Simulation summary

At the HSE06 on r2SCAN geometries level, a Ga atom (bonded to 4 O; 3.63 Å from the defect) at an O vacancy holding two H (charge 0; as two H on metals; the missing O was bonded to 1 Ga and 3 Zn; nearest metals Zn at 1.7 Å, Zn at 2.0 Å, Ga at 2.3 Å, Zn at 2.9 Å and Ga at 3.2 Å) in In-Ga-Zn oxide (amorphous, 1:3:2 metal atomic ratio) (remark: such values missed their lab check; a learned potential made the glass; the sign means little, as η is near 1) shows a ⁷¹Ga quadrupole coupling constant (C_Q) of -21.3 MHz.

According to r2SCAN, a Ga atom (bonded to 5 O; 3.90 Å from the defect) at an O vacancy holding two H (charge 0; as two H on metals; the missing O was bonded to 2 Ga and 1 Zn; nearest metals Ga at 1.7 Å, Ga at 1.9 Å, Zn at 2.0 Å, Zn at 3.0 Å and Ga at 3.1 Å) in amorphous Ga-Zn mixed oxide with a molar Ga-to-Zn ratio of 2:1 (remark: such values missed their lab check; a learned potential made the glass) has a ⁷¹Ga quadrupole coupling constant (C_Q) of -13.8 MHz and an electric field gradient asymmetry parameter of 0.84.

According to r2SCAN with semicore states, a Ga atom (bonded to 4 O at 1.82 to 1.88 Å) in In-Ga-Zn oxide (amorphous, 3:2:1 metal atomic ratio) (defect-free, melt-quenched sample 6) (remark: such values missed their lab check; a learned potential made the glass; the sign means little, as η is near 1) has a ⁷¹Ga quadrupole coupling constant (C_Q) of 16.5 MHz.

According to r2SCAN with semicore states, a Ga atom (bonded to 4 O at 1.81 to 1.91 Å) in In-Ga-Zn oxide (amorphous, 2:3:1 metal atomic ratio) (defect-free, melt-quenched sample 4) (remark: such values missed their lab check; a learned potential made the glass; the sign means little, as η is near 1) has a ⁷¹Ga quadrupole coupling constant (C_Q) of 16.9 MHz.

According to LAK on r2SCAN geometries, a Ga atom (bonded to 4 O; 3.57 Å from the defect) at an O vacancy holding one H (charge -1; as H on metal; the missing O was bonded to 3 In; nearest metals In at 1.7 Å, In at 1.8 Å, In at 2.2 Å, Zn at 3.1 Å and In at 3.2 Å) in amorphous InGaZnO4 (remark: such values missed their lab check; a learned potential made the glass; it may ionize in a larger cell; metals trap two of the electrons, and in HSE06 such forms are almost never as stable as charge +1) has a ⁷¹Ga quadrupole coupling constant (C_Q) of -16.2 MHz.

According to r2SCAN with semicore states, a Ga atom (bonded to 4 O at 1.82 to 1.88 Å) in amorphous Ga-Zn mixed oxide with a molar Ga-to-Zn ratio of 5:1 (defect-free, melt-quenched sample 4) (remark: such values missed their lab check; a learned potential made the glass) has a ⁷¹Ga quadrupole coupling constant (C_Q) of 14.9 MHz.

At the HSE06 on r2SCAN geometries level, a Ga atom (neighbours O at 1.85, 1.85, 1.87 and 1.87 Å; nearest metal Ga at 3.07 Å; 2.13 Å from the defect) at an O vacancy (charge +2; the missing O was bonded to 3 Ga; nearest metals Ga at 1.6 Å, Ga at 2.0 Å, Ga at 2.1 Å, In at 2.9 Å and Ga at 3.6 Å) in amorphous In-Ga mixed oxide with a molar In-to-Ga ratio of 1:5 (remark: such values missed their lab check; a learned potential made the glass) shows a ⁷¹Ga quadrupole coupling constant (C_Q) of 25.6 MHz and an electric field gradient asymmetry parameter of 0.04.

According to r2SCAN, a Ga atom (bonded to 5 O; 2.96 Å from the defect) at interstitial H (charge -1; as a hydroxyl; nearest metals Ga at 2.4 Å, Ga at 2.6 Å, In at 2.7 Å, Ga at 2.9 Å and In at 2.9 Å) in amorphous In-Ga mixed oxide with a molar In-to-Ga ratio of 1:2 (remark: such values missed their lab check; a learned potential made the glass; metals trap two of the electrons, and in HSE06 such forms are almost never as stable as charge +1; includes a lasting rearrangement of the glass) has a ⁷¹Ga quadrupole coupling constant (C_Q) of 15.2 MHz and an electric field gradient asymmetry parameter of 0.87.

According to r2SCAN, a Ga atom (neighbours O at 1.79, 1.83 and 1.83 Å; H at 1.76 Å; nearest metal Ga at 3.16 Å; 1.76 Å from the defect) at an O vacancy holding one H (charge +1; as H on metal; the missing O was bonded to 3 Ga; nearest metals Ga at 1.8 Å, Ga at 2.0 Å, Ga at 2.5 Å, Ga at 3.4 Å and In at 3.6 Å) in In-Ga-Zn oxide (amorphous, 1:4:1 metal atomic ratio) (remark: such values missed their lab check; a learned potential made the glass) has a ⁷¹Ga quadrupole coupling constant (C_Q) of 22.5 MHz and an electric field gradient asymmetry parameter of 0.40.

At the LAK on r2SCAN geometries level, a Ga atom (bonded to 6 O; 2.73 Å from the defect) at interstitial H (charge +1; as a hydroxyl; nearest metals Ga at 2.3 Å, Ga at 2.3 Å, Zn at 2.4 Å, Ga at 2.7 Å and Zn at 3.0 Å) in amorphous Ga-Zn mixed oxide with a molar Ga-to-Zn ratio of 1:1 (remark: such values missed their lab check; a learned potential made the glass; includes a lasting rearrangement of the glass) shows a ⁷¹Ga quadrupole coupling constant (C_Q) of 10.1 MHz.

At the r2SCAN level, a Ga atom (bonded to 6 O; 2.57 Å from the defect) at an O vacancy holding two H (charge +2; as one H on metal and a hydroxyl; the missing O was bonded to 2 In and 2 Ga; nearest metals Ga at 1.8 Å, Ga at 1.9 Å, In at 2.7 Å, In at 3.2 Å and Ga at 3.5 Å) in amorphous In-Ga mixed oxide with a molar In-to-Ga ratio of 2:1 (remark: such values missed their lab check; a learned potential made the glass; includes a lasting rearrangement of the glass) shows a ⁷¹Ga quadrupole coupling constant (C_Q) of 5.7 MHz and an electric field gradient asymmetry parameter of 0.43.

At the LAK on r2SCAN geometries level, a Ga atom (bonded to 5 O; to 4 O without the defect; 3.30 Å from the defect) at interstitial H (charge +1; as a hydroxyl; nearest metals Zn at 2.3 Å, Zn at 2.4 Å, Zn at 2.5 Å, Zn at 2.6 Å and In at 2.8 Å) in In-Ga-Zn oxide (amorphous, 1:3:6 metal atomic ratio) (remark: such values missed their lab check; a learned potential made the glass; includes a lasting rearrangement of the glass) shows a ⁷¹Ga quadrupole coupling constant (C_Q) of -15.0 MHz.

At the LAK on r2SCAN geometries level, a Ga atom (bonded to 5 O at 1.83 to 2.25 Å) in amorphous Ga2O3 (defect-free, quenched sample 5) (remark: such values missed their lab check; a learned potential made the glass) shows a ⁷¹Ga quadrupole coupling constant (C_Q) of -19.7 MHz.

At the r2SCAN level, a Ga atom (bonded to 4 O; 2.77 Å from the defect) at an O vacancy with one H 2.1 Å away (charge -1; as H on metal; the missing O was bonded to 3 Ga; the metals nearest to the vacant site are Ga at 1.7 Å, In at 1.7 Å, Ga at 2.7 Å, Ga at 3.3 Å and Ga at 3.4 Å) in amorphous In-Ga mixed oxide with a molar In-to-Ga ratio of 1:1 (remark: such values missed their lab check; a learned potential made the glass; metals trap two of the electrons, and in HSE06 such forms are almost never as stable as charge +1; includes a lasting rearrangement of the glass) shows a ⁷¹Ga quadrupole coupling constant (C_Q) of 12.9 MHz and an electric field gradient asymmetry parameter of 0.79.

At the LAK on r2SCAN geometries level, a Ga atom (bonded to 4 O; 3.62 Å from the defect) at interstitial H (charge -1; as H on metal; nearest metals Zn at 1.7 Å, Ga at 1.7 Å, Zn at 2.7 Å, Zn at 3.0 Å and Zn at 3.1 Å) in amorphous Ga-Zn oxide (Ga:Zn = 1:2) (remark: such values missed their lab check; a learned potential made the glass; usually not the lowest form at this charge) shows a ⁷¹Ga quadrupole coupling constant (C_Q) of 14.5 MHz.

According to LAK on r2SCAN geometries, a Ga atom (bonded to 4 O; 3.12 Å from the defect) at an O vacancy (charge 0; the missing O was bonded to 1 Ga and 2 Zn; nearest metals Ga at 1.5 Å, Zn at 1.5 Å, Zn at 1.8 Å, Ga at 3.1 Å and Zn at 3.2 Å) in amorphous Ga-Zn mixed oxide with a molar Ga-to-Zn ratio of 1:5 (remark: such values missed their lab check; a learned potential made the glass) has a ⁷¹Ga quadrupole coupling constant (C_Q) of -10.7 MHz.